According to r2SCAN, PtAl2In6O8 (space group Fm-3m, no. 225) has a calculated VBM–CBM gap of 1.4 eV. At the PET-OMat-S (machine-learned potential) level, Ag2CeK2S4 (space group C2/m, no. 12) shows an incompressibility of 34 GPa. According to r2SCAN, AlScYN3 (space group Cm, no. 8) has a formation energy per atom of -1.7 eV per atom. According to HSE06, the (101) surface of Hf5TiRh4 (space group P4/mmm) (9.6 Å film) has a calculated VBM–CBM gap of 0.0 eV. According to LDA, Fe substituting for Mn in a sheet of MnS2 (25% Fe) has an E_vac − E_F of 5.8 eV. At the HSEsol level, a two-dimensional crystal of AsP5 shows a calculated largest gap near E_F of 1.502 eV and a calculated E_gap (HOMO-LUMO) of 1.502 eV. At the HSE06 level, the (110) surface of TiHg (space group P4/mmm) (12.7 Å film) shows a magnetic moment per atom of 0.7 Bohr magnetons per atom. According to MACE-MPA-0 (machine-learned potential), Ru4VHf5 (space group P4/mmm, no. 123) (remark: not the ground state) has a volume of 17 Å³/atom.